First-principles data

With r2SCAN+D4, we obtain for ScOF in R-3m, No. 166 a static k value of 16.5.
With r2SCAN+rVV10, we obtain for Al2Mg2Se5 in P-3m1, No. 164 a ρ_calc of 3.97 g/cc, an energy relative to the most stable decomposition products of 17 meV/atom and a crystal binding energy relative to isolated atoms of 3.94 eV per atom.
With a model fitted to full electron-phonon transport (PBEsol, on bands fitted to HSE06's, with spin-orbit coupling), we obtain for Pb2TeI2 in P-3m1, No. 164 (carriers: electrons) a maximum n-type power factor (direction-averaged, from a model fitted to full matrix elements) of 6.1 μW/(cm K²).
With DFT-r2SCAN, we obtain for AgNaAs2S4 in P1, No. 1 (remark: without LO-TO splitting) an ω_max(Γ) of 376 cm-1.
Calculations on Na2B2F4H4 in P-42m, No. 111 with DFT-HSE06 yield a calculated energy band gap of 7.53 eV.
Calculations on CaZnSe4C4N4 in P-1, No. 2 with DFT-HSE06 yield a calculated energy band gap of 4.07 eV.
Calculations on Tl4Na in P-3m1, No. 164 with DFT-r2SCAN yield a heat of formation of -0.03 eV per atom.
With DFT-HSE06, we obtain for ThBi2O3S2 in P4/nmm, No. 129 a calculated energy band gap of 1.30 eV.